Calculated properties

Ba₂Sr₂O₇ (010) (#51); band alignment in G0W0 (on r²SCAN's bands) (remark: from the mean of two faces 0.8 eV apart); ionisation energy by G0W0 4.97 eV; electron affinity by G0W0 -0.44 eV
Th₃Y₄KAs₆Te₂ (#166); PBEsol; bulk modulus 67 GPa
Mo₆LiK₃Se₈ (#2); r²SCANh; volume 23.2 Å³/atom
Al₅Ga₃Sb₈ (#81); HSE06; computed least direct gap 1.56 eV; computed band gap with spin-orbit coupling 1.21 eV
Sr₉C₂₈O₆ (#147); r²SCAN+rVV10; barrier to sliding 4.33 meV/Å²; barrier to sliding, at the harder gap if there are two 4.33 meV/Å²
TiGe7Si8S32 (P-4); an optimally tuned hybrid (PBE-based); tuned share of exact exchange at short range 28.5 %; spread of the Wannier function that it's tuned on 2.12 Å²
MgPbBaTeO₆ (#216); r2SCAN; electronic permittivity by r2SCAN 4.45
Tc₂V₂Ti (#123); r2SCAN; formation energy -0.47 eV/atom
Ni₂TaSe₂ (#62); r²SCAN+rVV10; bulk modulus 61 GPa
α-quartz silicon dioxide (#154); r2SCAN; formation energy -3.02 eV/atom [experiment: formation enthalpy -910.86 kJ/mol (low quartz, 298.15 K, fluorine combustion calorimetry)]
Au₃PtTa₂Ti₄C₄ (#166); r2SCAN; volume 13.6 Å³/atom
Li2PdCu (Fm-3m); r2SCAN; formation energy -0.19 eV/atom